compound	symmetry	case	theory	remark	result
SnNiSc	#62	-	DFT-r2SCAN	-	minimum over directions of the r2SCAN phonon-limited resistivity ρ at 300 K 23.08 μΩ-cm
L12 scandium trialuminide	-	-	r2SCAN, from the optical spectrum	-	intraband plasma energy ħω_p 5.91 eV
IrMgO₄	#14	-	r2SCAN+DMFT at 600 K with no U on the anions, paramagnetic, from the conductivity under 0.5 eV	-	plasma energy ħω_p from σ1(ω) below 0.5 eV in dynamical mean-field theory 2.99 eV
(111)-oriented V₂As₂₄O₄₁ surface	#16	-	DFT-r2SCAN	perhaps lowered by a distortion	surface energy σ 0.06 J/m²
Bi₂Mg	#12	-	r2SCAN+rVV10	-	volume per atom 28.6 Å3/atom
GaLa₂Si	#11	-	Meep, on r2SCAN	-	polarization extinction ratio (PER) of the wire grid at 365 nm 26.1 dB; transmission of the wire grid at 365 nm 66 %
ZrCoP	Pnma	(210) surface, no spin	DFT-r2SCAN	-	surface energy σ 1.94 J/m²
CoFe₆	#166	-	Meep, on r2SCAN	-	dense-line contrast of the mask 93.9 %; mask ΔBF between two pitches 16.0 nm